Calculated properties

Task: estimate the DFT-r2SCAN result for PtPdCa4 in C2/c.
Answer: Im ε_inter at ħω = 3 eV 4.5 and Im ε_inter at ħω = 5 eV 3.9

Task: estimate the r²SCAN+rVV10 result for BiBa2Sb2 in Immm.
Answer: Im ε_inter at ħω = 0.5 eV 7.7, Im ε_inter at ħω = 0.75 eV 7.2, Im ε_inter at ħω = 1 eV 7.5, Im ε_inter at ħω = 1.25 eV 12, Im ε_inter at ħω = 1.5 eV 18 and Im ε_inter at ħω = 2 eV 11

Q: What does DFT-r2SCAN give for CuYAs2 in I4/mmm?
A: The Im ε_inter at ħω = 3 eV is 13 and the Im ε_inter at ħω = 5 eV is 8.1.

Q: What does DFT-r2SCAN give for IrCo3 in Imm2?
A: The Im ε_inter at ħω = 3 eV is 18 and the Im ε_inter at ħω = 5 eV is 6.4.

Q: What does DFT-r2SCAN give for IrRh4Ta5 in P4/mmm?
A: The Im ε_inter at ħω = 3 eV is 21 and the Im ε_inter at ħω = 5 eV is 13.

Task: estimate the DFT-r2SCAN result for CrIr5 in Cmmm.
Answer: Im ε_inter at ħω = 0.5 eV 87, Im ε_inter at ħω = 0.75 eV 65, Im ε_inter at ħω = 1 eV 57, Im ε_inter at ħω = 1.25 eV 48, Im ε_inter at ħω = 1.5 eV 42 and Im ε_inter at ħω = 2 eV 41

Q: What does DFT-r2SCAN give for Ga11PdLa in C2/m?
A: The Im ε_inter at ħω = 0.5 eV is 160, the Im ε_inter at ħω = 0.75 eV is 123, the Im ε_inter at ħω = 1 eV is 86, the Im ε_inter at ħω = 1.25 eV is 67, the Im ε_inter at ħω = 1.5 eV is 54 and the Im ε_inter at ħω = 2 eV is 31.

Task: estimate the DFT-r2SCAN result for Sc6PdP2S3 in C2/m.
Answer: Im ε_inter at ħω = 0.5 eV 51, Im ε_inter at ħω = 0.75 eV 32, Im ε_inter at ħω = 1 eV 25, Im ε_inter at ħω = 1.25 eV 18, Im ε_inter at ħω = 1.5 eV 11 and Im ε_inter at ħω = 2 eV 6.7

Task: estimate the DFT-r2SCAN result for Ga4IrRuSc2 in Amm2.
Answer: Im ε_inter at ħω = 0.5 eV 69, Im ε_inter at ħω = 0.75 eV 49, Im ε_inter at ħω = 1 eV 32, Im ε_inter at ħω = 1.25 eV 27, Im ε_inter at ħω = 1.5 eV 19 and Im ε_inter at ħω = 2 eV 13

Task: estimate the DFT-r2SCAN result for GaRu5Nb2Si2 in P4/mbm.
Answer: Im ε_inter at ħω = 3 eV 24 and Im ε_inter at ħω = 5 eV 9.4

Q: What does DFT-r2SCAN give for Ba3Rh6PtB2 in R-3m?
A: The Im ε_inter at ħω = 0.5 eV is 84, the Im ε_inter at ħω = 0.75 eV is 56, the Im ε_inter at ħω = 1 eV is 45, the Im ε_inter at ħω = 1.25 eV is 28, the Im ε_inter at ħω = 1.5 eV is 18 and the Im ε_inter at ħω = 2 eV is 14.

Task: estimate the DFT-r2SCAN result for RuMnTaHf in P4mm.
Answer: Im ε_inter at ħω = 3 eV 28 and Im ε_inter at ħω = 5 eV 14

Task: estimate the DFT-r2SCAN result for Al12Ca in I4/mmm.
Answer: Im ε_inter at ħω = 0.5 eV 188, Im ε_inter at ħω = 0.75 eV 122, Im ε_inter at ħω = 1 eV 81, Im ε_inter at ħω = 1.25 eV 73, Im ε_inter at ħω = 1.5 eV 49 and Im ε_inter at ħω = 2 eV 29

Q: What does DFT-r2SCAN give for YPd2Zn3 in P6/mmm?
A: The Im ε_inter at ħω = 3 eV is 7.9 and the Im ε_inter at ħω = 5 eV is 6.4.

Q: What does DFT-r2SCAN give for Al6NbTa in P4/mmm?
A: The Im ε_inter at ħω = 0.5 eV is 7.9, the Im ε_inter at ħω = 0.75 eV is 11, the Im ε_inter at ħω = 1 eV is 12, the Im ε_inter at ħω = 1.25 eV is 13, the Im ε_inter at ħω = 1.5 eV is 15 and the Im ε_inter at ħω = 2 eV is 31.

Q: What does DFT-r2SCAN give for Ni9Zr2Y in P4/mmm?
A: The Im ε_inter at ħω = 0.5 eV is 3.2, the Im ε_inter at ħω = 0.75 eV is 2.8, the Im ε_inter at ħω = 1 eV is 9.8, the Im ε_inter at ħω = 1.25 eV is 15, the Im ε_inter at ħω = 1.5 eV is 42 and the Im ε_inter at ħω = 2 eV is 46.